Calculated properties

## PtRh$_3$ (space group Cmmm, orthorhombic), using the PtPd$_3$ cell parameters
optPBE-vdW results
remark: without LO-TO splitting
top optical phonon: 189 cm⁻¹

## Ga$_4$NAs$_3$ (space group Pmm2, orthorhombic), using the Ga$_4$NP$_3$ cell parameters
r²SCAN results
remark: without LO-TO splitting
top optical phonon: 597 cm⁻¹

## InAl$_2$AsBi$_2$ (space group P3m1, trigonal), using the InAl$_2$AsSb$_2$ cell parameters
GGA-PBEsol results
remark: without LO-TO splitting
top optical phonon: 319 cm⁻¹

## La$_2$Ni$_8$AlSi (space group Immm, orthorhombic)
GGA-PBEsol results
remark: without LO-TO splitting
top optical phonon: 366 cm⁻¹